crystal & symmetry & system & method & remark & result \\
\hline
SnSi$_{2}$ & Pmna, No. 53 & +2% uniaxial strain along [010] & GGA-PBEsol & - & mean density of states in a window of roughly ±0.4 eV centred on E$_{F}$ 0.185 states/eV per atom; strain energy E$_{s}$ 2.337 meV/atom; tension-positive uniaxial stress 1.260 GPa \\
CaCdO$_8$Ti$_4$ & Amm2 & - & GFN1-xTB (tight binding) & - & mean density of states in a window of roughly ±0.4 eV centred on E$_{F}$ 1.098 states/eV per atom \\
CaCdMn$_{8}$As$_{4}$ & P2/m, No. 10 & - & GGA-PBEsol & doubtful: the cells may be in different spin or electronic states, so their differences needn't come from the stated change & mean density of states in a window of roughly ±0.4 eV centred on E$_{F}$ 0.793 states/eV per atom; spin polarisation of the electronic states near the Fermi level 18.89 %; largest atomic spin magnetic moment 2.328 μB \\
Li & I4/mmm & - & HSEsol & - & mean density of states in a window of roughly ±0.4 eV centred on E$_{F}$ 0.401 states/eV per atom \\
Sr$_{2}$NiTaO$_{6}$ & Fm-3m, No. 225 & no spin & r²SCAN & - & mean density of states in a window of roughly ±0.4 eV centred on E$_{F}$ 0.297 states/eV per atom; ΔE relative to the ferromagnetic (FM) start 421.6 meV per Ni atom \\
Y$_{3}$Cu$_{4}$Ge$_{4}$ & Immm, No. 71 & +3% uniaxial strain along [001] & GGA-PBEsol & doubtful: the average over energy may be far from the value at the Fermi level itself, and can even change the other way & mean density of states in a window of roughly ±0.4 eV centred on E$_{F}$ 0.230 states/eV per atom \\
RePt$_{3}$S$_{8}$ & C2/m, No. 12 & - & vdW-DF-C09 & - & mean density of states in a window of roughly ±0.4 eV centred on E$_{F}$ 0.407 states/eV per atom; spin polarisation of the electronic states near the Fermi level 2.07 %; largest atomic spin magnetic moment 1.128 μB \\
Ca5Ga2P4 & Cmce & at 4 GPa & GGA-PBEsol & - & mean density of states in a window of roughly ±0.4 eV centred on E$_{F}$ 0.225 states/eV per atom \\
TiIrSi & Pnma & +1% uniaxial strain along [001] & TPSS & - & mean density of states in a window of roughly ±0.4 eV centred on E$_{F}$ 0.648 states/eV per atom \\
Ag$_{2}$Cu$_{2}$O$_{3}$ & I4$_{1}$/amd, No. 141 & at 3 GPa & WC & doubtful & mean density of states in a window of roughly ±0.4 eV centred on E$_{F}$ 0.446 states/eV per atom; largest atomic spin magnetic moment 0.000 μB \\
Pb$_{4}$Fe$_{3}$O$_{8}$F & P4/mmm, No. 123 & at 3 GPa & AM05 & - & mean density of states in a window of roughly ±0.4 eV centred on E$_{F}$ 0.433 states/eV per atom; spin polarisation of the electronic states near the Fermi level -48.89 %; largest atomic spin magnetic moment 3.593 μB \\
Nb$_{2}$VN$_{3}$ & Cm, No. 8 & -1.2% uniaxial strain along [100] & GGA-PBEsol & - & mean density of states in a window of roughly ±0.4 eV centred on E$_{F}$ 0.304 states/eV per atom; strain energy E$_{s}$ 2.534 meV/atom; tension-positive uniaxial stress -6.752 GPa \\
Rh$_{2}$ZnAuBi$_{8}$ & I4/mmm, No. 139 & - & LDA & - & mean density of states in a window of roughly ±0.4 eV centred on E$_{F}$ 0.350 states/eV per atom \\
ZrTaSn$_{2}$S$_{8}$ & P2/m, No. 10 & +2.4% biaxial strain in the (100) plane, other dimensions held & optB88-vdW & - & mean density of states in a window of roughly ±0.4 eV centred on E$_{F}$ 0.229 states/eV per atom \\
Pd$_{7}$Ge$_{2}$Si$_{2}$ & P3m1, No. 156 & - & LAK & - & mean density of states in a window of roughly ±0.4 eV centred on E$_{F}$ 0.308 states/eV per atom \\
HfTiZr$_{2}$Se$_{2}$Te$_{6}$ & P1, No. 1 & - & HSE06+D3(BJ) & - & mean density of states in a window of roughly ±0.4 eV centred on E$_{F}$ 0.170 states/eV per atom \\
Cu$_{6}$GeO$_{8}$ & Fm-3m, No. 225 & at 6 GPa & LAK & - & mean density of states in a window of roughly ±0.4 eV centred on E$_{F}$ 0.417 states/eV per atom \\
Cr$_{2}$MoVN$_{4}$ & P-6m2, No. 187 & P-6m2 order with 9% unlike pairs & HSE06 & - & mean density of states in a window of roughly ±0.4 eV centred on E$_{F}$ 0.372 states/eV per atom \\
Pb$_{4}$Si$_{7}$C & Pm, No. 6 & on the lattice of Sn4Si7C & optB88-vdW & - & mean density of states in a window of roughly ±0.4 eV centred on E$_{F}$ 0.214 states/eV per atom \\
InBi$_{4}$Se$_{7}$ & P-3m1, No. 164 & - & r2SCAN+rVV10 & doubtful: the average over energy may be far from the value at the Fermi level itself, and can even change the other way & mean density of states in a window of roughly ±0.4 eV centred on E$_{F}$ 0.238 states/eV per atom \\
Ge$_{4}$P$_{5}$N$_{3}$ & R3, No. 146 & on the lattice of Sn4P5N3 & OFR2 & - & mean density of states in a window of roughly ±0.4 eV centred on E$_{F}$ 0.323 states/eV per atom \\
VS2 & P63/mmc & - & mBEEF & doubtful: a missing or small moment may come from starting with too little spin, or none & mean density of states in a window of roughly ±0.4 eV centred on E$_{F}$ 0.661 states/eV per atom \\
TiCoIrAg & P4$_{2}$22, No. 93 & - & N12 & - & mean density of states in a window of roughly ±0.4 eV centred on E$_{F}$ 0.872 states/eV per atom; spin polarisation of the electronic states near the Fermi level -40.39 %; largest atomic spin magnetic moment 0.963 μB \\
CrCoPt$_{6}$ & P4mm, No. 99 & -1% biaxial strain in the (001) plane & r²SCAN & - & mean density of states in a window of roughly ±0.4 eV centred on E$_{F}$ 0.983 states/eV per atom; largest atomic spin magnetic moment 3.234 μB; strain energy E$_{s}$ 3.181 meV/atom; average in-plane normal stress (+ tensile, − compressive) -3.537 GPa \\